With r²SCAN+rVV10, we obtain for Cs2TeSe4 (space group C2) a cell volume per atom of 39.4 Å^3/atom.